H interstitial in an amorphous Sn-Zn mixed oxide (Sn:Zn = 1:2 by moles of metal), charge state 0, H bonded to two Zn atoms (1.75 and 1.82 Å), closest O 2.26 Å away from H
functional: DFT (r2SCAN)
remark: a learned potential made the glass
Bader charge of H: -0.16 e